| crystal | symmetry | method | cohesive energy density (CED) by auxiliary-field QMC [eV/Å³] |
|---|---|---|---|
| Mg2Ge3O8 | C2/m | derived from r2SCAN and from AFQMC on cohesion (with the RPA's size correction) | 0.4939 |
| Rb2Mg2S3 | C2/m | derived from r2SCAN and from AFQMC on cohesion (with the RPA's size correction) | 0.1279 |
| zircon-type ZrSiO4 | - | derived from r2SCAN and from AFQMC on cohesion (with the RPA's size correction) | 0.6504 |
| CaBe2N2 | I4/mcm | derived from r2SCAN and from AFQMC on cohesion (with the RPA's size correction) | 0.4742 |